harmonic transition-state theory on r2SCAN+rVV10//rev-vdW-DF2 predicts that SiClF2_ad → SiF2_ad + Cl_ad on IrSi (011) (Si-terminated, axes b < a < c) (remark: the same calculation in rev-vdW-DF2 missed its lab check on barriers) has a log10 k_f(200 °C) in s⁻¹ of 12.2, a log10 k_f(300 °C) in s⁻¹ of 12.3, a log10 k_f(400 °C) in s⁻¹ of 12.4 and a log₁₀(k_−1/s⁻¹), reverse step, per site with θ = 1 for each reacting adsorbate, T = 300 °C of 6.8.
r2SCAN on HSE06 geometries predicts that C at the O position (CO) in α-quartz SiO2 (#154) (charge +1, spin 1/2, about C1 symmetry, nucleus: O with 2 Si at 1.61 Å, 2.84 Å from the atom with the most spin) (remark: this charge is never the stable one; in a test radical the isotropic part was over 25% off the all-electron value) has an isotropic ¹⁷O HFCC of -10.7 MHz and an A_dip(¹⁷O) (A∥ = A_iso + 2A_dip) of -4.30 MHz.
ωB97M-V//r2SCAN+rVV10 gives HfCl4 adsorbed on bare monoclinic HfO2(-111) (coverage 0.76 per nm², intact) (remark: not checked against measurements; partly dissociated, with a bond stretched by over 18%) an adsorption energy, defined as E(adsorbate/surface) − E(surface) − E(free adsorbate) of -3.75 eV.
r2SCAN on HSE06 geometries gives Si at the Ga position paired with a Zn vacancy (SiGa–VZn) in ZnGaInO4 (#10) (Ga and Zn ordered in rows, charge 0, spin 1/2, about C1 symmetry, nucleus: Zn with 4 O at 1.97 to 1.99 Å, 1.99 Å from the atom with the most spin) (remark: this charge is never the stable one; the isotropic part lacks core polarization) a ⁶⁷Zn isotropic hyperfine interaction A_iso of -16.3 MHz and a ⁶⁷Zn anisotropic hyperfine constant b (A∥ = a + 2b) of -1.55 MHz.
RPBE//r2SCAN+rVV10 predicts that the reaction Ge2H6(g) → GeH3* + GeH3* (dissociative adsorption; GeH3 goes to the Si atom and GeH3 to the Ge atom) at two bonded surface atoms (bare Si and bare Ge) on otherwise H-covered Si(110) (1.25 nm² cell) (remark: r2SCAN+rVV10 missed its lab check on barriers) has an activation energy with respect to the adsorbed reactant of 0.57 eV, an apparent barrier referenced to separated reactants of 0.75 eV and an overall kinetic barrier (largest cumulative energy climb between any state and a later one) of 0.75 eV.
TASK on r2SCAN+rVV10 geometries gives a short-circuited TiN(111)/ZrO2(001)/TiN(111) capacitor with a polar Pca2_1 film and Ti-terminated electrodes (8 cation planes thick, rock-salt TiN strained to fit the film, abrupt single-domain model, polarization counted from cubic fluorite) (remark: not checked against measurements; a band edge is near the Fermi level in r2SCAN+rVV10, so carriers may spill into the film) a through-thickness electric field in the film (positive along P, negative against it) of -4.8 MV/cm.
rev-vdW-DF2 gives HCHO* → HCO* + H* on the Mo/N-terminated β-Mo2N(001) surface (remark: this method missed its lab check) a transition-state energy relative to the adsorbed reactant of 0.40 eV and an E_TS relative to the gas-phase reactant of -1.92 eV.
DFT-HSE06 gives interstitial F next to interstitial H in wurtzite GaN (P63mc) (charge +1, spin 1/2, about C1 symmetry, nucleus: Ga with 4 N at 1.90 to 1.94 Å, 1.9 Å from the atom with the most spin) (remark: a lower, rearranged state exists; the isotropic part lacks core polarization) an isotropic hf interaction constant a of ⁶⁹Ga of -83.2 MHz and an anisotropic part (A∥ − a_iso)/2 of the ⁶⁹Ga hyperfine interaction of 3.43 MHz.
ωB97M-V//PBE0-D3(BJ) predicts that the gas-phase reaction SiF3(NiPr2) → SiF3(NHiPr) + propene (remark: not checked against measurements) has a one-step activation enthalpy at 298 K of 291.1 kJ mol⁻¹, a Δ‡G (one step, 298 K, 1 bar) of 289 kJ mol⁻¹, a Δ‡G (one step, 500 K, 1 bar) of 289 kJ mol⁻¹ and a Δ‡G (one step, 700 K, 1 bar) of 288 kJ mol⁻¹.
ωB97M-V//ωB97X-D3(BJ) predicts that the gas-phase dissociation Ti(CF3)(OMe)3⁺ → Ti(OMe)3⁺ + CF3 (remark: not checked against measurements) has a dissociation energy (T = 0 K) of 0.46 eV.
rev-vdW-DF2 predicts that CCHCCHO adsorbed on Ru(10-11) has a net Bader charge of the adsorbate of -1.12 e, a ΔWF on adsorption, 0.93 nm² per adsorbate of -0.43 eV and a highest-frequency harmonic mode of the adsorbate of 3001 cm⁻¹.
DFT-r2SCAN predicts that wurtzite GaN with Gd on 16.7% of the cation sites ((0001) film at -1% biaxial strain, one quasi-random Ga40Gd8N48 cell) (remark: not checked against measurements) has a squared thickness-mode coupling factor k_t² of 2.5 %.
rev-vdW-DF2//PBE0-D3(BJ) gives the gas-phase reaction Al(dmap)(CH3)2 → Al(CH3N(CH3)CHCH(CH3)O)(CH3) + CH4 (dmap: 1-dimethylamino-2-propoxide) (remark: not checked against measurements) a molar enthalpy of reaction at 298 K of 146.7 kJ mol⁻¹.
a mean-field microkinetic model on r2SCAN+rVV10//rev-vdW-DF2 (worse than guessing on published processes) gives [RhCl(PF3)2]2 + O2 + CH3OH thermal ALD of Rh on an Rh(111) substrate, reactants dosed in the order listed (doses: 10 Pa for 2 s then 100 Pa for 10 s then 100 Pa for 10 s, with 5 s purges) (remark: this model missed its lab check; the slab's lower magnetic state isn't used; no growth of Rh; that may be false, as this functional puts deposition too far uphill) a net number of Rh atoms deposited per unit area per cycle at 100 °C of 0.00 atoms/nm².
DFT-r2SCAN gives a Zn atom (bonded to 5 O at 1.98 to 2.43 Å) in amorphous In-Ga-Zn oxide (In:Ga:Zn = 5:1:6) (defect-free, quenched sample 4) (remark: such values missed their lab check; a learned potential made the glass) a C_Q (e²qQ/h) of ⁶⁷Zn of 24.3 MHz and a η_Q of 0.75.
DD-RSH-CAM predicts that Si at the Al position (SiAl) in Al7InN8 (#8) (an ordered alloy, on the 4b site with 4 N neighbours at a mean 1.89 Å) (remark: this method missed its lab check) has a maximum stable charge state of 1 e and a lower end of the stable charge-state range of 0.00 e.
ωB97X-D3(BJ) gives gaseous SOBr2⁻ (doublet, anion of: thionyl bromide) an interatomic distance d(S-O) of 1.461 Å, a S–Br interatomic distance (central atom to ligand) of 2.547 Å, a bond angle ∠(Br–S–Br) of 159 deg and a θ_Br-S-O of 101 deg.
B2GP-PLYP-D3(BJ)//ωB97X-D3(BJ) gives the reaction AlOF(g) → AlF(g) + O(g) (remark: not checked against measurements) a D_0 of 4.19 eV.
r2SCAN+rVV10//rev-vdW-DF2 predicts that the reaction SiCH3* + H* → CH4* + Si* on Si-terminated TiSi(210) (axes b < c < a) (remark: not checked against measurements) has a ΔE_rxn (species adsorbed separately) of -0.17 eV.
rev-vdW-DF2 gives the dissociation of adsorbed C2H4 into adsorbed CH2CH and H on O-precovered Mo(110) (8.0 O atoms per nm²) (1.12 nm² cell) (remark: not checked against measurements; the layer rearranges into a higher form than its reference, and a lower one may exist) a ΔE_rxn (species adsorbed separately) of 0.11 eV.
r2SCAN-D4/SMD//B3LYP-D4 predicts that the aqueous cleavage of the Si-O bond of Si(OH)-O at a bridgehead of the cage Si(OSiH2O)3SiH (a cluster model of SiO2) by H3PO4 (3 further explicit waters, etchant at 1 mol/L, associative path) (remark: this method missed its lab check) has a Gibbs free energy barrier at 25 °C (largest rise from the reactants or any preceding minimum) of 65.6 kJ mol⁻¹ and a decadic logarithm of the Eyring–Polanyi rate per bond in s⁻¹ at 25 °C with etchant at 1 mol dm⁻³ of 1.3.
ωB97X-D3(BJ) gives gaseous Si(vinyl)F (name: fluoro(vinyl)silicon) a Si Hirshfeld charge of 0.30 e, a Hirshfeld charge on the vinyl group of -0.09 e and a F Hirshfeld charge of -0.21 e.
HSE06 ΔSCF on r2SCAN+rVV10 geometries predicts that a C atom (in C12H27HfO3; bonded to O and 3 C; one of 3 alike) of the adsorbed product of the step N-H* + Hf(OtBu)4 → N-Hf(OtBu)3* + tBuOH on β-Si3N4(0001) with 6.0 NH2 and 6.0 NH per nm² (coverage 0.67 per nm²) (remark: not checked against measurements; the product may have lower forms) has a core-level C 1s binding-energy shift (relative to C bonded to O and 3 C in gaseous Hf(OtBu)4) of -1.11 eV.
r2SCAN with half a core hole predicts that an O atom (neighbours In at 2.06 Å (which has 4 O), In at 2.07 Å (5 O), In at 2.17 Å (5 O); 2.08 Å from the defect) at an O vacancy (charge +2; the missing O was bonded to 2 In and 1 Ga; nearest metals In at 2.3 Å, In at 2.4 Å, Ga at 2.6 Å, Zn at 3.4 Å and Ga at 3.5 Å) in a-In–Ga–Zn–O with cation ratio In:Ga:Zn = 3:1:2 (1 eV broadening, energy scale calibrated to ZnO's measured peak) (remark: not checked against measurements; a learned potential made the glass) has a maximum cross-section σ_max of the 1st of 3 O K-edge absorption peaks of 0.99 Mb, an O K-edge absorption cross section at the 2nd of 3 peaks of 0.85 Mb and an absolute height of the 3rd of 3 oxygen K-edge absorption peaks of 0.62 Mb.
RPBE on rescaled r2SCAN geometries gives an interstitial F atom (F_i) in IrO2 (#136) (under 1 bar each of HF and H2, if no compound forms) (remark: not checked against measurements) a log₁₀ solubility of F (F/host atomic ratio) at 100 °C of -72.4, a log₁₀ solubility of F (F/host atomic ratio) at 400 °C of -42.3 and a log₁₀ solubility of F (F/host atomic ratio) at 800 °C of -28.2.
HISS predicts that an interstitial Ru atom (Ru_i) in alpha-Al2O3 (net spin 2 μB at charge 0 and 1 μB at charge -1) (remark: the spin is unsure; a lower electronic state was found; one charge is never the lowest (negative U); such values missed their lab check) has a reorganization energy in charge state 0, from the optimized geometry of charge state -1 of 2.60 eV.
r2SCAN-D4//PBE0-D3(BJ) predicts that the gas-phase reaction Rh(MeCp)(CO)2 → Rh(MeCp)(CO) + CO (remark: not checked against measurements; the program warned about an electronic state; a ground state's spin is unsure) has a bond dissociation enthalpy, ΔH_298 of 248.7 kJ mol⁻¹.
r2SCAN+rVV10 predicts that a 3-atom Ir cluster on TiN(111), with a full layer of O in the places of the next N (lowest form found, unreacted with the surface) (remark: this method missed its lab check; rests on an intact structure that is metastable against reacting with the surface; an idealized termination) has an energy per atom to break the cluster up completely into isolated adatoms on the surface of 2.14 eV, an E_(N−1) + E_1 − E_N (adsorbed clusters and isolated adatom) of 3.45 eV, an energy per atom relative to the bulk metal of 3.80 eV and an E_b/n relative to isolated gas-phase atoms (positive = bound) of 3.77 eV.
optB88-vdW//rev-vdW-DF2 predicts that the reaction cyclo[CH2CH2CH2CHCHCH]* → chd* + H* on Ir(211) (chd: 1,3-cyclohexadiene) (remark: not checked against measurements) has a ΔE_rxn (species adsorbed separately) of -0.50 eV.
ωB97X-D3(BJ) predicts that gaseous HCO⁺ (singlet, cation of: formyl radical) has an E_ZPE of 0.452 eV.
r2SCAN + T-matrix and Boltzmann transport gives interstitial H in wurtzite BeO (P63mc) (charge -1, no free-carrier scattering, 1e20 defects/cm³, 300 K, relaxation-time approximation) (remark: this method missed its lab check on dopants that give free carriers; the defect's scattering is probably a little low) a phonon frequency at 50% cumulative lattice thermal conductivity of 7.2 THz and a phonon MFP at 50% thermal conductivity accumulation of 71 nm.
PBEsol on r2SCAN geometries gives an additional Bi atom in organosilicate glass (SiCOH) with a 25% fraction of CH2 bridging groups (charge -1, Fermi level at mid-gap, mean over cells' lowest sites) (remark: not checked against measurements; the glass is a bond-switching model) a heat of solution relative to bulk Bi of 3.73 eV and a solution energy (atomic Bi reference) of 0.82 eV.